| Formula | Symmetry | System | Theory | Remark | Result |
|---|---|---|---|---|---|
| gaseous B(CF3)Cl2 | - | name: dichloro(trifluoromethyl)borane | ωB97M-V//ωB97X-D3(BJ) | - | vertical ionization potential 12.20 eV; IP_ad 11.20 eV |
| zircon-type HfSiO4 | - | Sn_i, at the global minimum of its migration energy profile | DFT (r2SCAN) | a rival form or path lies close; not checked against measurements | P_min (q = +4, E_F at VBM), lowest principal value of the elastic dipole tensor P_ij (P > 0 for expansion) 20.0 eV; median eigenvalue of P_ij for q = +4 and E_F = E_v (positive = lattice expansion) 29.8 eV; P_max(q = +4, E_F = E_VBM), largest eigenvalue of the elastic dipole tensor (positive = expansion) 36.5 eV |
| the reaction SiCl4* → SiCl3* + Cl* on Cu(111) | - | - | harmonic transition-state theory on optB88-vdW//rev-vdW-DF2 | the same calculation in rev-vdW-DF2 missed its lab check on barriers | 200 °C forward rate constant, log10(k/s⁻¹) 4.1; 300 °C forward rate constant, log10(k/s⁻¹) 5.7; 400 °C forward rate constant, log10(k/s⁻¹) 6.8; log10 k_b (s⁻¹ per site, unit coverages) at 300 °C -0.3; log10 of the reactive sticking probability at 300 °C -5.9 |
| gas-phase dissociative ionization e⁻ + RuCpMe(CO)2 → RuMe(CO)2 + Cp⁺ + 2 e⁻ | - | - | r²SCAN-D4//ωB97X-D3(BJ) | not checked against measurements | thermodynamic threshold (T = 0 K) 12.25 eV |
| single interstitial Ag atom in a-Na2Si2O5 | - | energetically preferred site of each cell, arithmetic mean over cells | DFT (r2SCAN) | not checked against measurements; a learned potential made the glass | (+1/0) level relative to the valence band maximum 3.12 eV; (0/-1) level relative to the valence band maximum 3.36 eV |
| amorphous form of InGaZnO4 | - | In atom (bonded to 6 O; 3.65 Å from the defect) at an O vacancy (charge 0; the missing O was bonded to 2 In and 1 Ga; nearest metals Ga at 1.7 Å, In at 1.9 Å, In at 2.7 Å, In at 3.5 Å and In at 3.6 Å) | DFT (r2SCAN) | such values missed their lab check, which had only other elements; a learned potential made the glass | ¹¹⁵In quadrupolar coupling constant C_Q 140 MHz; η_Q 0.18 |
| Ir2Lu3Ge3 | Cmcm, No. 63 | r2SCAN-relaxed structure, a < b < c | r²SCAN + Boltzmann transport with a constant mean free path | not checked against measurements | three-axis average of the transverse orbital MR at a field-mean free path product of 100 T nm 1.4 %; three-axis average of the transverse orbital MR at a field-mean free path product of 1000 T nm 39 %; orbital contribution to the longitudinal magnetoresistance at Bλ = 100 T nm, averaged over x, y and z 0.52 %; orbital contribution to the longitudinal magnetoresistance at Bλ = 1000 T nm, averaged over x, y and z 9.1 % |
| SiI3N(CH3)2/MoSi2(110) (tetragonal phase, Mo/Si-terminated) | - | - | RPBE//rev-vdW-DF2 | the same calculation in rev-vdW-DF2 missed its lab check | chemisorption or physisorption energy (negative if bound) -1.06 eV; ΔE_f (references: CH4(g), NH3(g), SiH4(g), HI(g), H2(g)) -0.84 eV |
| fluorinated α-Al2O3(0001), with 5.1 terminal F and 5.1 bridging F per nm² | - | etch step *AlF2 + HF(g) → *AlF2-F + H (on 1 O) (HF splitting its H-F bond), in-plane cell area of 1.37 nm² | rev-vdW-DF2//r²SCAN+rVV10 | not checked against measurements; a higher saddle may lie on the way; other bonds change too; the product isn't quite the equation's | reverse activation energy 0.28 eV |
| gaseous Hf(OiPr)3 | - | name: triisopropoxohafnium | ωB97M-V without VV10//ωB97X-D3(BJ) | - | total dipole moment 0.31 D |
| a-Si3N4 slab carrying 4.3 F and 4.3 NH per nm² of surface | - | etch step (*N)SiF3 + H(g) → *N• + SiHF3(g) (H• breaking the last Si-N back bond, from the Si side; once the site has reacted with 2 HF), at a site with one Si that starts bonded to F at 1.57, F at 1.58, F at 1.58 and N at 1.67 Å, whose 1.67 Å bond breaks, 1.16 nm² cell | rev-vdW-DF2//r²SCAN+rVV10 | not checked against measurements; one patch of a glass that a learned potential made; one site of one small amorphous model; the surface is metastable, as it has a lower form | reactant adsorption energy (negative if bound) -0.05 eV |
| gaseous HfI(NMe2) | - | name: (dimethylamido)iodohafnium | ωB97M-V//ωB97X-D3(BJ) | not checked against measurements | vertical ionization potential 6.82 eV; IP_ad 6.57 eV; AEA 0.77 eV |
| Co adatom on free-standing monolayer h-BN | - | - | rev-vdW-DF2 | the conduction band edge is a weakly bound state; such values missed their lab check | (+1/0) level's depth below the conduction band minimum 3.36 eV; (0/-1) level's depth below the conduction band minimum 0.51 eV |
| an isolated pair of neutral Sc and In atoms | - | lowest electronic state found, classical scattering by the repulsive part of the potential, by centre-of-mass energy | scalar-relativistic PBE0 | not checked against measurements | momentum-transfer cross section at 100 eV 4.51 Å²; momentum-transfer cross section at 300 eV 2.67 Å²; momentum-transfer cross section at 1000 eV 1.41 Å²; momentum-transfer cross section at 3000 eV 0.713 Å² |
| bixbyite Sc2O3 | - | La_Sc, Wyckoff 8a site, 6-fold coordinated by O, mean neighbour distance 2.12 Å | hybrid DFT (HSE06) | - | distance between La and its nearest neighbor O in the +1 charge state 2.33 Å; La dopant offset from the lattice site at q = +1 0.07 Å; distance between La and its nearest neighbor O in the 0 charge state 2.34 Å; La dopant offset from the lattice site at q = 0 0.01 Å |
| amorphous MgSiO3 network | - | reaction Si-O + H2O → Si-OH + H-O of one molecule with one Si-O bond, lowest of all such bonds tested | rev-vdW-DF2 on r²SCAN+rVV10 geometries | the same calculation in r2SCAN+rVV10 missed its lab check on reaction energies; a learned potential made the glass; the search is unsure in glasses with a metal | net reaction energy E_rxn (reference: molecule in vacuum and empty glass matrix, negative values favorable) -0.64 eV |
| HfO2 | Pca2_1, No. 29 | Y_Hf | DD-RSH-CAM | a further charge may be stable; this method missed its lab check | most positive stable charge 1 e; minimum stable charge q_min -1 e |
| perovskite SrHfO3 with 1 Ga and 1 Ta both substituting for Hf per 8 formula units | - | most stable configuration found, fully relaxed, P-1 symmetry, pseudocubic a ≤ b ≤ c | PBEsol on r²SCAN+rVV10 geometries | not checked against measurements | a-axis Born effective charge averaged over the Sr atoms 2.55 e; ⟨Z*_bb⟩ of Sr 2.55 e; mean Z*_cc(Sr) 2.50 e; a-axis Born effective charge averaged over the Hf atoms 5.71 e; ⟨Z*_bb⟩ of Hf 5.71 e; mean Z*_cc(Hf) 5.73 e |
| gas-phase dissociation RhCp(CO)(PH3) → RhCp(CO) + PH3 | - | - | ωB97M-V//ωB97X-D3(BJ) | not checked against measurements; a ground state's spin is unsure | bond strength (BDE, 0 K) 1.90 eV |
| one K atom on free-standing pristine monolayer 1T-HfS2 | - | - | HSE06+rVV10 on r²SCAN+rVV10 geometries | not checked against measurements; may not be converged | barrier to cross the sheet from its landing position 7.08 eV |
| surface reaction SiCl3N(C(CH3)(NCH3))(CH3)(ads) → Me-amd(ads) + SiCl3(ads) on CoSi(100) (Co/Si termination) | - | Me-amd: N,N'-dimethylacetamidinate | r²SCAN+rVV10//rev-vdW-DF2 | the same calculation in rev-vdW-DF2 missed its lab check; DFT didn't follow the whole path; the slab's lower magnetic state isn't used | E_a,app (from the gas-phase reactant) -1.27 eV |
| aqueous-phase reaction of OH⁻ with GeH(GeH3)F-GeH3 (Ge cluster model) that breaks the Ge-Ge bond | - | 3 additional explicit H₂O, etchant at 1 mol L⁻¹, associative reaction path | ωB97M-V/SMD//B3LYP-D4 | this method missed its lab check; no saddle was found, so a constrained structure stands in for it | electronic energy of the Ge–O bond-forming first transition state with respect to the separated reactants -25.8 kJ/mol; electronic energy of TS2 (Ge–Ge bond cleavage) relative to separated reactants -9.8 kJ/mol |
| perovskite polymorph of CaZrO3 | - | P21/m phase, (001) film, biaxial strain of -3% | DFT-PBEsol | not checked against measurements | frequency of the lowest optical mode at Γ in the 20-atom cell without LO-TO splitting 69 cm^-1; highest Γ-point optical phonon frequency (20-atom cell, without LO-TO splitting) 794 cm^-1 |
| single Pb atom on a pristine 2D GaSe sheet, one monolayer thick and freestanding | - | at the first-order saddle point of the penetration path | r²SCAN+rVV10 | the top is a crossing of two electronic states | vertical distance from the sheet midplane 2.73 Å; Bader charge of Pb 0.37 e; Hirshfeld magnetic moment of Pb 0.57 μB; total magnetization 0 μB; minimum Pb–Se distance 2.54 Å; minimum Pb–Ga distance 2.71 Å |